## PbGeTi2O6 (space group I4mm)
LDA results
remark: doubtful: it relaxed to a cell whose proportions differ from the given one's by over 8%
hole eff. mass (directional harmonic avg.): 0.596 m0

## Ti2N2S (space group Cmc21)
PBEsol results
remark: doubtful
hole eff. mass (directional harmonic avg.): 1.516 m0

## ordered Mg0.8Zn0.1Cd0.1O (space group C2/m, monoclinic)
SCAN results
hole eff. mass (directional harmonic avg.): 1.998 m0

## BaSrTiSnO6 (space group I-4, tetragonal)
revPBE results
remark: doubtful
hole eff. mass (directional harmonic avg.): 1.321 m0

## Sn2PtS3Se3 (space group Cm, monoclinic)
rVV10 results
hole eff. mass (directional harmonic avg.): 0.368 m0

## Ba2ZrPbO6 (space group I4/m, tetragonal)
PBEsol results
remark: doubtful
hole eff. mass (directional harmonic avg.): 2.681 m0
shear modulus (VRH average): 43.93 GPa
aggregate Young's modulus Y (VRH): 119.2 GPa
isotropic Poisson ratio (VRH): 0.357
longitudinal sound velocity vl (polycrystalline): 5.166 km/s
polycrystalline transverse sound velocity: 2.437 km/s

## ordered Hf0.25Zr0.75Se2 (space group P-3m1, trigonal), two-dimensional (2D) nanosheet, 1 layer thick
rev-vdW-DF2 results
hole eff. mass (directional harmonic avg.): 0.171 m0

## ordered Be3Zn0.5Cd0.5O4 (space group Imm2, orthorhombic)
PBE+D3 results
hole eff. mass (directional harmonic avg.): 1.354 m0

## ordered Sn0.125Ge0.125Si0.75O2 (space group Fmmm, orthorhombic)
AM05 results
hole eff. mass (directional harmonic avg.): 1.311 m0
formation energy referenced to the Pmmm phases of GeSi3O8 and SnSi3O8: -1.565 meV per atom

## ordered CdS0.125Se0.125Te0.75 (space group Pmm2, orthorhombic)
AM05 results
hole eff. mass (directional harmonic avg.): 0.145 m0

## CsRbPdBrCl5 (space group Imm2, orthorhombic)
r²SCAN results
remark: doubtful
hole eff. mass (directional harmonic avg.): 1.472 m0

## zinc tin trioxide (space group C2/m, monoclinic)
PBE results
remark: doubtful
hole eff. mass (directional harmonic avg.): 3.428 m0

## Cs2CaHgF6 (space group Fm-3m, cubic)
WC results
hole eff. mass (directional harmonic avg.): 1.630 m0
shear modulus (VRH average): 20.79 GPa
aggregate Young's modulus Y (VRH): 55.39 GPa

## ordered InSe0.5S0.5 (space group Pm, monoclinic), two-dimensional (2D) nanosheet, N = 2 layers
r²SCAN+D3(BJ) results
hole eff. mass (directional harmonic avg.): 4.226 m0

## plumbous bromide (space group Pnma, orthorhombic), two-dimensional (2D) nanosheet, N = 3 layers
LDA results
remark: doubtful
hole eff. mass (directional harmonic avg.): 1.183 m0

## CdTiCl6 (space group C2, monoclinic)
LDA results
remark: doubtful
hole eff. mass (directional harmonic avg.): 1.792 m0